Simulation summary

Q: What does optB88-vdW give for a W-for-Hf substitution (13-fold site) in Hf5Te4 (hafnium telluride) (I4/m, #87) (on 1 of 15 sublattice sites)?
A: The DOS near EF (about ±0.4 eV) is 0.521 states/eV per atom.

Q: What does SOGGA give for a neutral vacancy on the Sn sublattice (6-fold site) in intermetallic Co3Sn2 (R-3m, #166) (30 atoms per supercell)?
A: The DOS near EF (about ±0.4 eV) is 1.388 states/eV per atom, the spin polarization around the Fermi energy is -55.64 %, the net μ_spin per cell is 18.35 Bohr magnetons and the max. atomic spin moment ms is 1.252 Bohr magnetons.

Task: estimate the WC result for a neutral Pd-on-Mo antisite in MoPt6Pd (P4/mmm) (32-atom cell).
Answer: DOS near EF (about ±0.4 eV) 1.087 states/eV per atom

Task: estimate the optB88-vdW result for Sr3Nb4O12 (Im-3).
Answer: DOS near EF (about ±0.4 eV) 0.174 states/eV per atom

Task: estimate the DFT-r2SCAN result for a Sn-for-Tl substitution in intermetallic YPdTl (P31m, #157) (on 1 of 9 sublattice sites).
Answer: DOS near EF (about ±0.4 eV) 0.553 states/eV per atom

Q: What does HSEsol give for a Mn-for-Ti substitution in intermetallic Ti2VAu (P4_2/mmc, #131) (on 1 of 16 sublattice sites) (remark: doubtful: the cells may be in different spin or electronic states, so their differences needn't come from the stated change)?
A: The DOS near EF (about ±0.4 eV) is 0.463 states/eV per atom and the net μ_spin per cell is 7.95 Bohr magnetons.

Q: What does DFT-r2SCAN give for intermetallic TiMo11 (C2/m, #12)?
A: The DOS near EF (about ±0.4 eV) is 0.532 states/eV per atom.

Task: estimate the DFT-HSE06 result for a Cd-for-Ga substitution (9-fold site) in intermetallic SrAu6Ga4 (P-6m2, #187) (on 1 of 12 sublattice sites).
Answer: DOS near EF (about ±0.4 eV) 0.293 states/eV per atom